DFT results

PBEsol gives Yb2InGe2 [P4/mbm] a f → unoccupied band transition energy within Hubbard-I of 6.4 eV.

r2SCAN gives CaPbCr2O6 [Imm2] an average volume per atom of 11 Å³ per atom.

r2SCAN gives RaZnTe2 [Cmc21] a formation enthalpy of -1.2 eV per atom.

HSE06 predicts that RbAuO2 [Cmcm] has a theoretical energy gap of 3.4 eV.

r2SCAN+rVV10 predicts that MnIr2Se4 [Fd-3m] has a net magnetic moment μ of 0.0 μB/atom.

r2SCAN+rVV10 gives PbCu2S2 [P-3m1] a net magnetic moment μ of 0.0 μB/atom.

derived from r2SCAN and from the RPA on formation and cohesion (on PBEsol's orbitals) predicts that Ti4N5 [I4/m] has a formation energy difference (RPA − DFT) of 0.24 eV per atom.

r2SCAN predicts that Cs4K2Ni2O7 [C2/m] has a formation enthalpy of -1.2 eV per atom.

r2SCAN predicts that ScTiGe [P4/nmm] has an average volume per atom of 19 Å³ per atom.

r2SCAN+rVV10 predicts that BaRu2Sb2 [I4/mmm] has a formation enthalpy of -0.5 eV per atom.

PBEsol+DMFT at 600 K with a fixed double counting predicts that Fe2VSi [Fm-3m] (double counting: fixed, kelvin: 600) has a magnetic-ion contribution to the states at the poorer edge of the DMFT gap (0 if there is no gap or a wide band sets it) of 0.0 %.

r2SCAN gives Cu2MnGeTe4 [I-4] a modulus of elasticity in shear of 22 GPa and a modulus of elasticity in tension of 57 GPa.

PBE gives half-Heusler MnPdSb [F-43m] a crystal density of 7.81 g/cm^3, an energy above the convex hull of competing phases of 52 meV per atom, a cohesive energy Ec of 3.67 eV per atom and a density of states at the Fermi level of 0.31 per eV per atom.

HSE06 gives cubic RbCdCl3 [Pm-3m] a theoretical energy gap of 3.2 eV.

r2SCAN+rVV10 predicts that LuAgSe2 [P-42_1m] has an average volume per atom of 23 Å³ per atom.

PBE gives Ca2HgSn [Fm-3m] a net magnetic moment μ of 0.0 μB/atom.